Computed values

Q: What does r²SCAN+rVV10 give for a tungsten ditelluride/tin selenide van der Waals heterostructure?
A: The E$_b$ is 20.8 meV/Å^2, the interlayer separation is 3.54 Å and the interface dipole barrier is -0.0758 eV.

Q: What does r²SCAN+rVV10 with HSE06 band edges give for a cubic gold(111) contact to tin selenide (100) [Pnma] (remark: this method failed a lab check: a barrier's change between two metals on one substrate)?
A: The Schottky barrier height for electrons is 0.618 eV and the Schottky barrier height for holes is 0.365 eV.

Task: estimate the r²SCAN+rVV10 with HSE06 band edges result for the rhombohedral KNdS$_2$(0001)/hexagonal tungsten diselenide (0001) heterointerface (remark: 4f levels left out).
Answer: VBO (KNdS$_2$ relative to WSe$_2$) 0.705 eV and CBO (KNdS$_2$ relative to WSe$_2$) 2.36 eV

Q: What does r²SCAN+rVV10 give for orthorhombic BaCu$_2$S$_2$(100)/cubic magnesium sulfide (100)?
A: The work per unit area to separate the interface into two free surfaces is 0.892 J m⁻², the minimum interfacial distance is 2.24 Å and the potential step due to the interface dipole is 1.16 eV.

Task: estimate the r²SCAN+rVV10 with HSE06 band edges result for ZrS3 on InSe (remark: this method failed a lab check: barrier for holes).
Answer: VBO (InSe relative to ZrS$_3$) 0.133 eV

Q: What does r²SCAN+rVV10 give for Fm-3m Ag(110) on P-3m1 CaZn2As2(0001)?
A: The minimum interfacial distance is 2.51 Å and the potential step due to the interface dipole is 0.119 eV.

Q: What does r²SCAN+rVV10 with HSE06 band edges give for the tetragonal lanthanum oxyfluoride (001)/cubic ScPdSb(100) heterointerface?
A: The VBO (LaOF relative to ScPdSb) is -3.96 eV and the CBO (LaOF relative to ScPdSb) is 2.03 eV.

Q: What does r²SCAN+rVV10 with HSE06 band edges give for the orthorhombic calcium orthogermanate (101)/monoclinic LSO(10$\bar{1}$) heterointerface?
A: The VBO (Ca$_2$GeO$_4$ relative to Lu$_2$SiO$_5$) is -0.376 eV and the CBO (Ca$_2$GeO$_4$ relative to Lu$_2$SiO$_5$) is -1.44 eV.

Q: What does r²SCAN+rVV10 give for cubic tantalum(100)/hexagonal BaAgP(10$\bar{1}$0)?
A: The minimum interfacial distance is 2.65 Å and the potential step due to the interface dipole is 0.784 eV.

Task: estimate the HSE06+SOC result for Zn0.5Mg0.5S0.4375Se0.5625/Zn0.75Cd0.1875Mg0.0625Se on ZnSe(001).
Answer: CBO (Zn$_{0.75}$Cd$_{0.1875}$Mg$_{0.0625}$Se relative to Zn$_{0.5}$Mg$_{0.5}$S$_{0.4375}$Se$_{0.5625}$) -0.426 eV, VBO (Zn$_{0.5}$Mg$_{0.5}$S$_{0.4375}$Se$_{0.5625}$ relative to Zn$_{0.75}$Cd$_{0.1875}$Mg$_{0.0625}$Se) -0.639 eV, calculated band gap of Zn$_{0.5}$Mg$_{0.5}$S$_{0.4375}$Se$_{0.5625}$ 3.18 eV and calculated band gap of Zn$_{0.75}$Cd$_{0.1875}$Mg$_{0.0625}$Se 2.12 eV

Task: estimate the r²SCAN+rVV10 with HSE06 band edges result for the tetragonal platinum(II) sulfide (101)/orthorhombic InGaN$_2$(110) [wurtzite (10-10)] heterointerface.
Answer: VBO (PtS relative to InGaN$_2$) 1.07 eV and CBO (PtS relative to InGaN$_2$) 1.04 eV

Q: What does r²SCAN+rVV10 with HSE06 band edges give for the orthorhombic Sr$_3$P$_4$(100)/trigonal calcium magnesium nitride (0001) heterointerface, lattice match 2?
A: The VBO (Sr$_3$P$_4$ relative to CaMg$_2$N$_2$) is -0.231 eV and the CBO (Sr$_3$P$_4$ relative to CaMg$_2$N$_2$) is -2.04 eV.

Q: What does r²SCAN+rVV10 with HSE06 band edges give for the hafnium oxide (010) [Pbca]/tetragonal Ca$_3$BN$_3$(110) heterointerface?
A: The VBO (HfO$_2$ relative to Ca$_3$BN$_3$) is -2.51 eV and the CBO (HfO$_2$ relative to Ca$_3$BN$_3$) is 2.20 eV.

Q: What does r²SCAN+rVV10 with HSE06 band edges give for a cubic CoGa(110) contact to cubic carbon(110) (remark: this method failed a lab check: a barrier's change between two metals on one substrate)?
A: The Schottky barrier height for electrons is 3.86 eV and the Schottky barrier height for holes is 1.45 eV.

Q: What does r²SCAN+rVV10 with HSE06 band edges give for a hexagonal zirconium(0001) contact to cubic indium arsenide (111)A (remark: this method failed a lab check: a barrier's change between two metals on one substrate)?
A: The Schottky barrier height for electrons is 0.0923 eV and the Schottky barrier height for holes is 0.198 eV.

Q: What does r²SCAN+rVV10 give for cubic Bi$_{12}$GeO$_{20}$(100)/trigonal silica(01$\bar{1}$1)?
A: The minimum interfacial distance is 1.62 Å.

Q: What does r²SCAN+rVV10 with HSE06 band edges give for an yttrium oxyiodide/hafnium trisulfide van der Waals heterostructure (remark: this method failed a lab check: barrier for holes)?
A: The VBO (HfS$_3$ relative to YOI) is 0.288 eV.

Task: estimate the HSE06+SOC result for the InAs$_{1-x}$Sb$_x$ (x = 0.4375)/gallium antimonide interface, coherently strained to (110)-oriented InAs.
Answer: CBO (GaSb relative to InAs$_{0.5625}$Sb$_{0.4375}$) 0.647 eV, VBO (InAs$_{0.5625}$Sb$_{0.4375}$ relative to GaSb) -0.114 eV, calculated band gap of InAs$_{0.5625}$Sb$_{0.4375}$ 0.0858 eV and calculated band gap of GaSb 0.619 eV

Q: What does r²SCAN+rVV10 give for Pm-3m YPd3(100) on I-42d ZnSiAs2(110), fit 2?
A: The minimum interfacial distance is 2.28 Å and the potential step due to the interface dipole is 0.205 eV.

Q: What does r²SCAN+rVV10 give for cubic lithium(110)/cubic ZrMo$_2$(110), lattice match 3?
A: The work per unit area to separate the interface into two free surfaces is 2.15 J m⁻², the minimum interfacial distance is 2.72 Å and the junction contact potential is -0.924 eV.

Q: What does HSE06+SOC give for the Si$_{1-x}$Ge$_x$ (x = 0.28125)/Si$_{1-x}$Ge$_x$ (x = 0.1875) interface, coherently strained to (001)-oriented Si?
A: The CBO (Si$_{0.8125}$Ge$_{0.1875}$ relative to Si$_{0.71875}$Ge$_{0.28125}$) is -0.0327 eV, the VBO (Si$_{0.71875}$Ge$_{0.28125}$ relative to Si$_{0.8125}$Ge$_{0.1875}$) is 0.0984 eV, the calculated band gap of Si$_{0.71875}$Ge$_{0.28125}$ is 0.915 eV and the calculated band gap of Si$_{0.8125}$Ge$_{0.1875}$ is 0.980 eV.

Task: estimate the r²SCAN+rVV10 with HSE06 band edges result for the trigonal hafnium disulfide (0001)/trigonal Ge$_2$As$_2$Te$_5$(0001) heterointerface.
Answer: VBO (HfS$_2$ relative to Ge$_2$As$_2$Te$_5$) -1.30 eV and CBO (HfS$_2$ relative to Ge$_2$As$_2$Te$_5$) 0.0925 eV

Q: What does r²SCAN+rVV10 give for orthorhombic yttrium scandate (001)/orthorhombic HfGeTe$_4$(010), lattice match 2?
A: The work per unit area to separate the interface into two free surfaces is 0.424 J m⁻², the minimum interfacial distance is 2.50 Å and the potential step due to the interface dipole is -0.355 eV.

Task: estimate the HSE06+SOC result for Hg0.125Zn0.875Se0.9375Te0.0625/Ge on GaAs(110).
Answer: VBO (Hg$_{0.125}$Zn$_{0.875}$Se$_{0.9375}$Te$_{0.0625}$ relative to Ge) -1.12 eV, calculated band gap of Hg$_{0.125}$Zn$_{0.875}$Se$_{0.9375}$Te$_{0.0625}$ 1.75 eV and calculated band gap of Ge 0.711 eV